First-principles data

## C₄HfSi₃ (Amm2)
GFN1-xTB (tight binding) results
effective mass of electrons: 0.63 m_0